DFT results

- NbSe2I2 (C2/m): r2SCAN+D3(BJ) ΔH_f -0.81 eV per atom
- Hf2WCr3 (R-3m): MACE-MPA-0 (machine-learned potential) ΔH_f -0.12 eV per atom
- W₅GeSi₉ (I4mm): GGA-PBEsol ΔH_f -0.40 eV per atom
- Ca₃PbGe₂O₈ (C2): HSE ΔH_f -2.29 eV per atom
- IrGa₄Al intermetallic (I4/mcm): OFR2 ΔH_f -0.33 eV per atom
- magnesium cadmium mercury selenide Mg₂CdHgSe₄ (Cm): OFR2 (remark: doubtful: it includes the strain energy of another functional's geometry) ΔH_f -0.87 eV per atom
- Sn2Pt2SSe7 (Cm), sheet, 1 layer: r2SCAN+rVV10 ΔH_f -0.39 eV per atom
- Sn3GeC4 (Cm): HSE (remark: doubtful: it includes the strain energy of another functional's geometry) ΔH_f 0.78 eV per atom
- Rb3OI (P63/mmc): r2SCAN+D4 ΔH_f -1.45 eV per atom
- Y₃Cu₄Zn₂ intermetallic (C2/m): vdW-DF3-opt2 (remark: doubtful: it includes the strain energy of another functional's geometry) ΔH_f -0.33 eV per atom
- CaPb₄TeSe₄ (I4/m): SG4 (remark: doubtful: it includes the strain energy of another functional's geometry) ΔH_f -0.74 eV per atom
- IrRh5Pt2Al8 (Fmmm): r2SCAN+SOC (remark: doubtful: it includes the strain energy of another functional's geometry) ΔH_f -1.08 eV per atom
- manganese zinc carbide Mn₂ZnC (P6₃/mmc): MS-PBEl (remark: doubtful: it includes the strain energy of another functional's geometry) ΔH_f -0.04 eV per atom
- AgHg₃SbO₆ (R3̄c): GGA-PBEsol ΔH_f -0.69 eV per atom
- Mg₂Zr₂Ti intermetallic (I4/mmm): GGA-PBEsol ΔH_f -0.02 eV per atom
- Pd8Sn3 (C2/m): r²SCAN ΔH_f -0.48 eV per atom
- Cu₂Zn₃HgB₂Se₈ (C2): r²SCAN ΔH_f -0.42 eV per atom
- cobalt aluminum silicide Co₃Al₂Si (P4/mmm): HSE (remark: doubtful: it includes the strain energy of another functional's geometry) ΔH_f -0.49 eV per atom
- LaZnSi (I41md): r2SCAN+SOC (remark: doubtful: it includes the strain energy of another functional's geometry) ΔH_f -0.71 eV per atom
- Ca₃LaRh₄Sn₈ intermetallic (Cm): PET-OMat-S (machine-learned potential) ΔH_f -0.68 eV per atom
- MgLa₂SiO₆ (I4/m): LAK ΔH_f -3.48 eV per atom
- BaPdAg2Ga4 (R-3m): MACE-MPA-0 (machine-learned potential) ΔH_f -0.32 eV per atom
- magnesium ruthenium iridium germanide MgRuIrGe (F4̄3m): GGA-PBEsol ΔH_f -0.31 eV per atom
- Ti₃Pt₂NiAl₃ intermetallic (P6̄2m): OFR2 ΔH_f -0.83 eV per atom
- zirconium zinc cadmium oxide Zr₈ZnCd₃O₂ (P1): HSE ΔH_f -0.86 eV per atom
- Zr₂NiAsP (P6₃/mmc): PET-OMat-S (machine-learned potential) ΔH_f -1.17 eV per atom
- Pb₄TeSO₁₀ (Cm): GGA-PBEsol ΔH_f -1.23 eV per atom
- Zr2PtNi (Pmn21): r²SCAN ΔH_f -0.82 eV per atom
- CaZnAl intermetallic (Imm2): HSE (remark: doubtful: it includes the strain energy of another functional's geometry) ΔH_f -0.30 eV per atom
- lanthanum palladium platinum antimonide La₂Pd₅Pt₇Sb₂ (Fmm2): r²SCAN ΔH_f -0.56 eV per atom
- lanthanum palladium nickel antimonide LaPdNiSb₂ (P4/nmm): DFT-LDA (remark: doubtful: it includes the strain energy of another functional's geometry) ΔH_f -0.84 eV per atom
- aluminum tin telluride Al₂SnTe (I4̄2d): MACE-MPA-0 (machine-learned potential) ΔH_f -0.10 eV per atom